At the rev-vdW-DF2 level, PbFI [P4/nmm] shows a calculated E_g of 1.75 eV.

At the r2SCAN level, a neutral In vacancy in RbAu4In2 [I4/mcm] (28-atom cell) shows a mean density of states in a window of roughly ±0.4 eV centred on E_F of 0.301 states/eV per atom.